{"compound": "H|Ge2|F at +0.8% strain with 6×10¹² holes per cm²", "method": "Quantum ESPRESSO (PBE, charged gate)", "Stark contribution to the band-gap shift [meV]": -48}
{"compound": "CaPbO3", "space_group": "Pnma", "method": "r2SCAN meta-GGA", "magnetic moment per atom [μ_B/atom]": 0.00}
{"compound": "orthorhombic LaGaO3", "method": "r2SCAN meta-GGA", "volumetric mass density [g/cc]": 7.21, "decomposition energy (negative if stable) [meV per atom]": -16, "cohesive energy (E_coh) [eV per atom]": 6.02, "observed": "density = 7.208 g/cm³ (perovskite, from unit-cell volume)"}
{"compound": "Rh3Zn2Ge", "space_group": "Cmcm", "method": "r2SCAN meta-GGA", "average volume per atom [Å³ per atom]": 13.4}